Simulation summary

## MnFe2Co in P2/m, +2% biaxial strain in the (001) plane
DFT-LDA results
magnetic moment: 1.96 μB/atom

## Mn2BO3F in Pnma
PBE+U results
magnetic moment: 0.00 μB/atom

## fluorite-type LuH2 in Fm-3m
DFT (PBEsol) results
cell length a: 4.963 Å
density ρ: 9.617 g/cm3
mean nearest-neighbor separation: 2.149 Å
experiment: a = 5.033 Å (fluorite type), density 9.22 g/cm³ (fluorite)

## ScTaNb2Mn2 in Imm2, at 10 GPa
DFT (PBEsol) results
longest center-to-vertex distance in the Ta coordination polyhedron: 3.110 Å
relative volume change: -4.820 %

## defect chalcopyrite CdGa2Te4 in I-4
DFT-LDA results
lowest zone-center optical phonon frequency (negative if imaginary): 51.47 1/cm

## SnPb3Te4 in R3m
HSEsol results
computed band gap: 0.22 eV

## Pb4C3Ge in P6_3mc
DFT-LDA results
DOS near EF (about ±0.4 eV): 0.182 states/eV per atom

## Ti4AlC2Sn in P-6m2
DFT (PBEsol) results
DOS near EF (about ±0.2 eV): 0.351 states/eV per atom

## B2 CaCd in Pm-3m
DFT (PBE) results
density ρ: 4.452 g/cm3
mean nearest-neighbor separation: 3.331 Å
cell length a: 3.846 Å
mean Cd-site bond distance (CN = 8): 3.331 Å
experiment: a = 3.83 Å (bcc)

## Cs2AgBiBr6 in P4/mmm, 33% unlike-species pairs, P4/mmm ordering
PBEsol+D3 results
remark: doubtful: it includes the strain energy of another functional's geometry
total-energy difference E − E(ordered Fm-3m): 77.44 meV per atom

## IrRhCo8 in P3m1, +0.75% (0001) biaxial strain
MACE-MPA-0 (machine-learned potential) results
strain energy: 2.001 meV per atom
average in-plane stress (σxx + σyy)/2 (tensile > 0): 3.517 GPa

## CaSnO2S in P4/mmm
DFT (PBEsol) results
density ρ: 4.489 g/cm3
mean nearest-neighbor separation: 2.286 Å
cell length a: 4.026 Å
c: 5.086 Å
mean Ca-site bond distance (CN = 12): 3.111 Å